Simulation summary

Compound; Space group; Case; Theory; Remark; Result
reaction Rh(acac)(cod)* → Rh(cyclo[CH2CH2CHCHCH2CHCHCH])(acac)* + H* on Rh(111) precovered with 10.2 H per nm²; -; 1.57 nm² cell, acac: acetylacetonate, cod: 1,5-cyclooctadiene; harmonic transition-state theory on rev-vdW-DF2; "this method missed its lab check on clean surfaces' barriers; any barrier to entering the layer is left out; may be too fast, as any rise to the separated fragments isn't counted"; log10 of the reactive sticking probability at 300 °C, assuming no blocking by the layer 0.0
adsorbed P monomer on graphene; -; -; transition-state theory on r2SCAN+rVV10; "this method missed its lab check on barriers; functionals disagree on its spin; the prefactor is assumed, and may be tenfold off; only a scale, as the barrier is under 3 kT"; "adatom hop rate per path along the easy diffusion direction at 25 °C 5.7e+12 s⁻¹; adatom hop rate per path along the easy diffusion direction at 100 °C 7.3e+12 s⁻¹; adatom hop rate per path along the easy diffusion direction at 250 °C 1e+13 s⁻¹; adatom hop rate per path along the easy diffusion direction at 400 °C 1.4e+13 s⁻¹"
α-quartz SiO2; P3221; H on O's site, in the growth that favours it most, with chemical potentials relative to the elements of -0.71 eV for H and -4.53 eV for O; r2SCAN with HSE06 band edges; not checked against measurements; "defect formation energy at the valence band maximum (q = +1) -1.71 eV; defect formation energy at the valence band maximum (q = 0) 3.21 eV; defect formation energy at the valence band maximum (q = -1) 8.57 eV; defect formation energy E^f for a mid-gap Fermi level 2.19 eV"
loss of a C atom from CH3C* to the Hf/N-terminated HfN(100) surface, leaving CH3* + C*; -; -; optB88-vdW//rev-vdW-DF2; "the same calculation in rev-vdW-DF2 missed its lab check; the program warned about an electronic state"; transition-state energy relative to the adsorbed reactant 1.33 eV
bare C54-TiSi2(001); -; reaction MoOCl4 → MoOCl2* + Cl* + Cl* (in which further bonds part too), 1.57 nm² cell; rev-vdW-DF2//r2SCAN+rVV10; "not checked against measurements; other bonds change too; the slab has a lower form"; ΔE_rxn (separated reactants → adsorbed products) -6.51 eV
HfSiO4; I41/amd; vacancy of O, in its lowest form at each charge; DFT-r2SCAN; not checked against measurements; "P_min (q = 0), lowest principal value of the elastic dipole tensor P_ij (P > 0 for expansion) -8.4 eV; intermediate eigenvalue of the elastic dipole tensor in charge state 0 (positive for lattice expansion) -3.7 eV; largest eigenvalue of the defect force-dipole tensor at charge 0 (positive when the defect expands the lattice) -3.1 eV"
neutral Ga atom interacting with a neutral Sr atom in vacuum; -; lowest state found, classical two-body scattering using the repulsive portion of V(R), COM collision energy; scalar-relativistic r2SCAN; not checked against measurements; "MTCS at 100 eV 4.30 Å²; MTCS at 300 eV 2.58 Å²; MTCS at 1000 eV 1.41 Å²; MTCS at 3000 eV 0.744 Å²"
neutral Cs atom interacting with a neutral Hg atom in vacuum; -; lowest-energy state found, with respect to the isolated atoms; scalar-relativistic LDA; not checked against measurements; "interatomic potential energy U(r) at r = 1.5 Å 46.80 eV; interatomic potential energy U(r) at r = 1.6 Å 32.31 eV; interatomic potential energy U(r) at r = 1.8 Å 15.85 eV; interatomic potential energy U(r) at r = 2 Å 8.069 eV; interatomic potential energy U(r) at r = 2.2 Å 4.230 eV; interatomic potential energy U(r) at r = 2.4 Å 2.264 eV"
amorphous InGaZnO4 of low density (5.53 g/cm³); -; "O atom (bonded to 1 Ga and 2 Zn; 3.04 Å from the defect) at an O vacancy holding one H (charge -1; as H on metal; the missing O was bonded to 1 In, 1 Ga and 2 Zn; nearest metals Ga at 1.9 Å, Zn at 2.0 Å, In at 2.2 Å, Zn at 2.7 Å and Ga at 3.5 Å)"; HSE06 on r2SCAN geometries; "such values missed their lab check; a learned potential made the glass; it may ionize in a larger cell; metals trap two of the electrons, and in HSE06 such forms are almost never as stable as charge +1"; C_Q (e²qQ/h) of ¹⁷O 4.42 MHz
InP; -; boron replacing phosphorus, 1×10²⁰ cm⁻³ of defects in the -2 charge state, neglecting phonon-carrier scattering; PBEsol (partly with r2SCAN force constants) + T-matrix and Boltzmann transport; "the same calculation in r2SCAN missed its lab check on dopants that give free carriers; the defect's scattering is probably a little low"; "avg. phonon-defect relaxation rate 1/τ_def (f = 0.5 THz) 0.0094 ns⁻¹; avg. phonon-defect relaxation rate 1/τ_def (f = 1 THz) 0.26 ns⁻¹; avg. phonon-defect relaxation rate 1/τ_def (f = 1.5 THz) 10 ns⁻¹; avg. phonon-defect relaxation rate 1/τ_def (f = 2 THz) 53 ns⁻¹; avg. phonon-defect relaxation rate 1/τ_def (f = 3 THz) 17 ns⁻¹"
hexagonal 2H-MoTe2 (P63/mmc) with Mo sites 3.12% occupied by Nb (4.1×10²⁰ dopants/cm³); -; layered bulk, periodic dopants (q = 0), undoped r2SCAN+rVV10 cell, w/o SOC; r2SCAN on r2SCAN+rVV10 geometries; not checked against measurements; "doped-to-undoped band velocity ratio at the Fermi surface, corrected for supercell band folding 0.98; unfolded spectral weight at the Fermi wave vector k_F 77 %; Nb-derived fraction of the band at the Fermi level E_F 5.1 %; band weight on replaced host atom (undoped, at FS) 2.4 %"
a-In–Ga–Zn–O with cation ratio In:Ga:Zn = 1:2:1; -; O atom (neighbours Ga at 1.84 Å (which has 4 O), Zn at 1.95 Å (4 O), Ga at 1.98 Å (5 O)), quenched sample no. 4, free of defects, convolved with a 1 eV broadening function, energies calibrated on the observed peak of ZnO; LAK with a full core hole on r2SCAN geometries; "such values missed their lab check; a learned potential made the glass"; "O K-edge absorption onset at a cross section of 0.25 Mb 532.36 eV; O K-edge absorption centroid position in the 528–548 eV window 538.66 eV; location of the 1st of 4 maxima in the O K-edge absorption cross-section 534.1 eV; position of the 2nd of 4 oxygen K-edge absorption peaks 539.8 eV; O K-edge absorption peak energy (3rd of 4 peaks) 542.6 eV; energy of the 4th of 4 peaks in the oxygen K-edge X-ray absorption spectrum 546.4 eV"